Task: estimate the harmonic transition-state theory on r2SCAN+rVV10//rev-vdW-DF2 result for the decomposition of surface-bound CH3CH(CH3)OH to surface-bound CH3CH(CH3)O and H on Mo(110) with 5.3 coadsorbed I atoms per nm² (cell cross-section 1.12 nm^2) (remark: the same calculation in rev-vdW-DF2 missed its lab check on clean surfaces' barriers; may be too fast, as any rise to the separated fragments isn't counted).
Answer: log10 of the rate constant of the forward reaction in s⁻¹ at 200 °C 9.0, log10 of the rate constant of the forward reaction in s⁻¹ at 300 °C 9.7 and log10 of the rate constant of the forward reaction in s⁻¹ at 400 °C 10.1

Q: What does DFT (PBEsol) give for the band of the torsion of OH bonded to Si (one mode per cell) at the reacting site before the step O-HfCl3* + HCOOH → O-HfCl2(O2CH)* + HCl (earlier: HfCl4 binds at O-H and loses Cl as HCl) on SiO2(101) (α-cristobalite, 4.9 single silanols/nm²) (supercell cross-section 1.6 nm²) (remark: not checked against measurements)?
A: The infrared band strength per cell for out-of-plane polarisation is 4.5 km/mol.

Q: What does hybrid DFT (HSE06) give for the Li_Y defect in YAl3N4 in Cm (ordered structure, atoms exchanged with the bulk elements) (remark: not converged with the cell's size; a hybrid suits this metal reservoir poorly; not checked against measurements)?
A: The ΔH_f (E_F = E_VBM + E_g/2) is 3.19 eV, the energetically most favorable charge state, Fermi level halfway between VBM and CBM is 0.00 e and the formation energy (charge 0, Fermi level at VBM) is 3.19 eV.

Task: estimate the RPBE//rev-vdW-DF2 result for the reaction Si3H8* + I* → SiH3SiH2SiH2* + HI* on Si-terminated TaSi2(10-12) precovered with 6.5 I per nm² (1.53 nm² cell) (remark: the surface itself rearranges; an adsorbed state may be short-lived; it may split as it lands; the barrier may be too high, as the path starts above the reactants' lowest state; the layer rearranges into a higher form than its reference, and a lower one may exist; the search may have missed a lower arrangement of the layer; a lower path, on which other bonds change too, may exist).
Answer: activation barrier with respect to the separately adsorbed reactants 3.02 eV

Task: estimate the rev-vdW-DF2//r2SCAN+rVV10 result for 4H-SiC(11-20) with 14.9 HF nm⁻² adsorbed on the initially clean surface (1.07 nm^2 surface supercell) (remark: a rebuilt layer, which a real surface needn't reach; r2SCAN+rVV10 missed its lab check on level shifts).
Answer: ΔE_vac vs. the unmodified surface (referenced to the potential deep in the slab) 0.42 eV

Q: What does hybrid DFT (HSE06) give for an O vacancy with added 2 F near the interface of SiO2 on the polar faces of 4H-SiC (a-SiO2, 0.7 Å from interface 2 with the C-terminated (000-1) face of 4H-SiC) (remark: one site in one model; its depth differs with its charge; this method missed its lab check)?
A: The isotropic C-13 hyperfine parameter of the atom with the largest spin population, charge -1 is 109.2 MHz.

Q: What does hybrid DFT (HSE06) give for interstitial H (charge 0; as H on metal; nearest metals Zn at 1.6 Å, Ga at 2.5 Å, Zn at 2.8 Å, Ga at 3.0 Å and In at 3.2 Å) in amorphous In-Ga-Zn oxide (In:Ga:Zn = 1:3:2) (remark: not checked against measurements; a learned potential made the glass; the structure isn't a minimum in HSE06)?
A: The energy above the mean of the adjacent charge states, positive if this form is never stable, only the hydride counted at -1 is 2.03 eV.

Q: What does DFT (r2SCAN) give for a Ga atom (with a share of the trapped electrons; neighbours O at 1.93, 1.94 and 2.00 Å; nearest metal Ga at 2.41 Å; 2.58 Å from the defect) at interstitial H (charge -1; as a hydroxyl; nearest metals Ga at 2.3 Å, Ga at 2.5 Å, Ga at 2.6 Å, Ga at 2.7 Å and Ga at 2.9 Å) in a-In-Ga-O (cation ratio In:Ga = 1:5) (remark: not checked against measurements; a learned potential made the glass; metals trap two of the electrons, and in HSE06 such forms are almost never as stable as charge +1; includes a lasting rearrangement of the glass; without the cell's charged background, about 0.2 eV higher per unit of positive charge; with the core hole its sign may differ)?
A: The initial-state contribution to the Ga 1s binding energy shift from the average over Ga atoms in the defect-free film is -0.04 eV and the initial-state Ga 1s core-level binding energy shift relative to the same atom in the defect-free structure is 0.06 eV.

Q: What does RPBE//rev-vdW-DF2 give for the reaction Si3H8* → SiH3SiH2* + SiH3* on Ru/Si-terminated CsCl-type RuSi(110) precovered with 7.2 Cl per nm² (cell cross-section 0.97 nm^2) (remark: the surface itself rearranges; the layer rearranges into a higher form than its reference, and a lower one may exist; any barrier to entering the layer is left out; only an estimate, as no saddle converged)?
A: The energy of the activated complex relative to the reactant in the gas phase is 0.49 eV.

Task: estimate the rev-vdW-DF2 result for an ordered monolayer of the carboxylic acid C5H10O2 (R-COOH → RCOO* + ½ H2, R = butyl) on clean niobium (110) surface (5.21 × 10¹⁴ molecules/cm², 2 per cell) (remark: not checked against measurements).
Answer: surface work function prior to functionalisation 4.69 eV

Q: What does transition-state theory on r2SCAN+rVV10 give for the etch step (*Ge)(*GeH)2Ge• + CCl4(g) → (*Ge)(*GeH)2GeCl + CCl3(g) (the dangling bond taking Cl from CCl4) on Ge(110):H (1 H per top Ge) (supercell cross-section 1.36 nm²) (remark: this method missed its lab check on barriers; semilocal DFT tends to lower or remove radicals' barriers)?
A: The common logarithm of the rate in s⁻¹ per empty site for crossing the barrier from the gas at 1 Torr and 600 °C is 3.8.

Task: estimate the r2SCAN on HSE06 geometries result for the Zr_Al–O_N pair in 2H-aluminium nitride (charge +1, spin 1/2, about Cs symmetry, nucleus: O with 3 Al at 1.88 to 1.92 Å and 1 Zr at 2.20 Å, part of the defect, 2.2 Å from the atom with the most spin) (remark: in a test radical the isotropic part was over 25% off the all-electron value).
Answer: ¹⁷O Fermi contact term -11.5 MHz and uniaxial hyperfine constant b of the oxygen-17 nucleus (A∥ = a + 2b) -5.84 MHz

Q: What does RPBE//rev-vdW-DF2 give for the reaction Al(CH3CH(CH2)CH3)2* + CuI* → Al(CH3CH(CH2)CH3)2I* + Cu* on Al/Cu-terminated η2-CuAl(001) (axes b < c < a)?
A: The activation barrier with respect to the separately adsorbed reactants is 0.69 eV.

Task: estimate the ωB97M-V//ωB97X-D3(BJ) result for the bimolecular gas-phase exchange Hf(CH3)I3 + Al(CH3)3 → Hf(CH3)2I2 + Al(CH3)2I (remark: not checked against measurements).
Answer: ΔH of reaction at 298 K 18.5 kJ/mol, Gibbs free energy of reaction at 100 °C and 1 bar 10.2 kJ/mol, Gibbs free energy of reaction at 200 °C and 1 bar 7.6 kJ/mol, Gibbs free energy of reaction at 300 °C and 1 bar 4.9 kJ/mol and Gibbs free energy of reaction at 400 °C and 1 bar 2.2 kJ/mol

Q: What does DFT (r2SCAN) give for an O atom (bonded to 3 Ga; 3.43 Å from the defect) at an O vacancy holding one H (charge -1; as H on metal; the missing O was bonded to 1 In and 3 Ga; nearest metals Ga at 1.7 Å, Ga at 1.9 Å, Ga at 2.2 Å, In at 2.5 Å and Ga at 3.4 Å) in amorphous In-Ga oxide (In:Ga = 1:2) (remark: not checked against measurements; a learned potential made the glass; it may ionize in a larger cell; metals trap two of the electrons, and in HSE06 such forms are almost never as stable as charge +1; without the cell's charged background, about 0.2 eV higher per unit of positive charge; with the core hole its sign may differ)?
A: The initial-state contribution to the O 1s binding energy shift from the average over O atoms in the defect-free film is -0.64 eV and the initial-state O 1s core-level binding energy shift relative to the same atom in the defect-free structure is 0.16 eV.

Task: estimate the result of a mean-field microkinetic model on rev-vdW-DF2 (worse than guessing on published processes) for thermal ALD of Pt on Pt(111) from Pt(MeCp)(CH3)3, then N2H4 (doses: 10 Pa for 2 s then 100 Pa for 10 s, with 5 s purges) (remark: this model missed its lab check; the model has no sink for the precursor's carbon, so any that stays limits growth; no growth of Pt, with solid C favoured; that may be false, as this functional puts deposition too far uphill).
Answer: net Pt growth per cycle at 100 °C 0.00 atoms/nm² and net Pt growth per cycle at 200 °C 0.00 atoms/nm²